Calculated properties

Q: What does HSE06 on r2SCAN+rVV10 geometries give for a freestanding HfO2 membrane with (001) faces and 6 cation layers, derived from the polar oIII polymorph (Pca2_1) (polar axis [001], 1 H2O added to each side of the 26 Å² surface cell, positive and negative refer to the as-cut polarization) (remark: the same calculation in r2SCAN+rVV10 missed its lab check; the film left that phase as it relaxed, and what it became depends on the search; rough, as the bare film leaves this phase)?
A: The E_ads per H2O on the clean slab (negative if exothermic) is -1.583 eV.

Task: estimate the LDA on r2SCAN+rVV10 geometries result for a freestanding ZrO2 membrane with (011) faces and 8 cation layers, derived from the polar oIII polymorph (Pca2_1) (c as the polar axis, (1 O²⁻ added at +P, 1 O²⁻ removed at −P) per 38 Å²) (remark: not checked against measurements; includes the effect of the field from its faces' net charge; the bare film is only metastable; it may have no barrier to the lower form; only metastable).
Answer: energy of the modified slab minus that of the bare slab, per pair of charges added to the faces 0.197 eV

Q: What does r2SCAN+rVV10 give for a free-standing (010) film of 6 cation layers cut from polar orthorhombic (Pca21) Hf0.5Zr0.5O2 (polar axis c, Hf and Zr in alternate planes, with 1 × (3 O replaced by 2 N) on each face per 27 Å² cell) (remark: not checked against measurements; the bare film is only metastable)?
A: The substitution energy relative to the bare film per 3 O replaced with 2 N, with NH3 as reactant and H2O as product (negative if favourable) is 5.133 eV and the ionisation energy minus that of the adsorbate-free film (taken from the bulk valence band edge, mean of both sides) is -0.99 eV.